{"compound": "clean Ru(0001)", "system": "bis(ethylcyclopentadienyl)ruthenium adsorbed on a full inhibitor layer of acetic acid (bound by AcOH → C2H3O2* + ½ H2; 7.6 per nm²), less one molecule per cell,, 1.57 nm² surface unit cell", "method": "r2SCAN+rVV10", "minimum interatomic distance between C of the adsorbed molecule and H of the inhibitor layer [Å]": 2.59, "precursor Ru height relative to the top of the undisturbed layer (highest heavy atom) [Å]": 3.4, "net Bader charge of the adsorbed molecule [e]": 0.01}
{"compound": "TiN (100), bare", "system": "tricarbonyl(2,3-dimethylbutadiene)ruthenium adsorbed on a full inhibitor layer of ethanol (bound by EtOH → C2H5O* + ½ H2; 6.7 per nm²), less one molecule per cell,, 1.78 nm² surface unit cell", "method": "r2SCAN+rVV10", "remark": "its electronic state is in doubt", "minimum interatomic distance between C of the adsorbed molecule and H of the inhibitor layer [Å]": 2.69, "precursor Ru height relative to the top of the undisturbed layer (highest heavy atom) [Å]": 2.3, "net Bader charge of the adsorbed molecule [e]": -0.01}
{"compound": "clean W(110)", "system": "(cyclopentadienyl)tris(dimethylamido)hafnium adsorbed on a full inhibitor layer of hexanethiol (bound by HexSH → C6H13S* + ½ H2; 6.1 per nm²), 1.48 nm² surface unit cell", "method": "r2SCAN+rVV10", "minimum interatomic distance between C of the adsorbed molecule and H of the inhibitor layer [Å]": 2.68, "precursor Hf height relative to the top of the undisturbed layer (highest heavy atom) [Å]": 4.5, "net Bader charge of the adsorbed molecule [e]": 0.00}
{"compound": "a-Ta2O5 slab with 4.7 surface OH per nm²", "system": "tricarbonyl(trimethylenemethane)ruthenium adsorbed on a full inhibitor layer of bis(dimethylamino)dimethylsilane (bound by SiMe2(NMe2)2 + H* → SiC4H12N* + C2H7N; 3.1 per nm²), less one molecule per cell,, 1.27 nm² surface unit cell", "method": "r2SCAN+rVV10", "remark": "one patch of a glass that a learned potential made; the slab has a lower form", "minimum interatomic distance between C of the adsorbed molecule and H of the inhibitor layer [Å]": 2.59, "precursor Ru height relative to the top of the undisturbed layer (highest heavy atom) [Å]": -0.5, "net Bader charge of the adsorbed molecule [e]": -0.02}